At the PBEsol on rescaled r²SCAN geometries level, a free-standing 0.97 nm thick (010) film of HfSi2 in Cmcm (6 atomic layers, both faces Si-terminated and cut 2.10 Å above the next Hf layer, 300 K, current along [001]) (remark: not checked against measurements) shows a Sharvin conductance per unit width with EF shifted by -0.2 eV of 10.5 G₀/nm, a Sharvin conductance per unit width with EF shifted by -0.1 eV of 11.0 G₀/nm, a Sharvin conductance per unit width with EF shifted by +0.1 eV of 9.40 G₀/nm and a Sharvin conductance per unit width with EF shifted by +0.2 eV of 8.22 G₀/nm.